Computed values

r2SCAN+rVV10//rev-vdW-DF2 gives Co(CH$_{2}$CHCH$_{2}$)(CO)$_{3}$/CoAl(110) with mixed Al/Co termination (remark: the same calculation in rev-vdW-DF2 missed its lab check on binding energies; the slab's lower magnetic state isn't used) a harmonic Gibbs free energy of adsorption at 10 Pa and 200 °C of 0.50 eV, a harmonic Gibbs free energy of adsorption at 10 Pa and 300 °C of 0.79 eV and a harmonic Gibbs free energy of adsorption at 10 Pa and 400 °C of 1.07 eV. RPBE//rev-vdW-DF2 gives SiHF3 adsorbed on Ni-terminated δ-Ni2Si(100) (axes b < a < c) (remark: the same calculation in rev-vdW-DF2 missed its lab check on binding energies; some starts fell apart, so it may be short-lived) a harmonic Gibbs free energy of adsorption at 10 Pa and 200 °C of 0.77 eV, a harmonic Gibbs free energy of adsorption at 10 Pa and 300 °C of 1.02 eV and a harmonic Gibbs free energy of adsorption at 10 Pa and 400 °C of 1.26 eV.